Computed values

## MnAsSe₄, point defect Se_As⁰ in a sheet, 36-atom cell
DFT (LDA) results
density of states within about 0.4 eV of the Fermi level: 0.349 states/eV per atom
spin polarisation near the Fermi level: 2.16 %
net spin moment of the cell: 14.18 μB
largest spin moment on one atom: 2.775 μB

## Zn₃GeSb₄ [I4̄2m, No. 121]
DFT-r2SCAN results
lattice constant a: 5.954 Å
lattice constant c: 12.61 Å

## GaIn₂Te₃ [I4/mmm, No. 139]
DFT-PBEsol results
lowest optical phonon at the zone centre (negative if imaginary): 32.12 cm⁻¹

## ordered Zr₀.₅Ti₀.₅SeTe [P2/m, No. 10], 2D sheet, 3 layers
DFT (LDA) results
cleavage energy: 0.27 J/m²

## CsCl-type caesium auride, point defect Hg_Au, 1 in 16
DFT-PBEsol results
calculated widest gap near the Fermi level: 0.759 eV
calculated gap between filled and empty levels: 0.000 eV
experimental value: undoped CsAu (CsCl type, Pm-3m): optical gap = 2.6 eV (298 K)

## ZnCu₂SiSe₂Te₂ [C2, No. 5], point defect Sb_Si, 1 in 4
DFT-r2SCAN results
substitution energy: 1.11 eV

## Sr2Ca6Ir [Fm-3m], Pt substituting for Ir, 1 in 4
r²SCAN+SOC results
remark: doubtful: it includes the strain energy of another functional's geometry
substitution energy: -1.19 eV

## ZnCu₅Au₄ [C2/m, No. 12]
PET-OMAD-S (machine-learned potential) results
volume: 13.9 Å³ per atom